First-principles data

- InP (F-43m) with N on 6.25% of the P sites (1.2×10²¹ cm⁻³), periodic array of neutral dopants, at the undoped r2SCAN+rVV10 lattice, site symmetry -43m: r2SCAN (remark: not checked against measurements) mean bond distance between the nitrogen atom and its first neighbours 2.252 angstrom, deviation of the nitrogen position from the ideal site 0.00 angstrom, average distance from the original host atom to its nearest neighbors before substitution 2.549 angstrom
- ZnSe (F-43m) with a substitutional nitrogen concentration of 1.4×10²¹ cm⁻³ (6.25% of the selenium sublattice), neutral dopant in a -43m configuration, repeated periodically, cell clamped at the dopant-free r2SCAN lattice: r2SCAN (remark: not checked against measurements) mean bond distance between the nitrogen atom and its first neighbours 1.978 angstrom, deviation of the nitrogen position from the ideal site 0.00 angstrom, average distance from the original host atom to its nearest neighbors before substitution 2.454 angstrom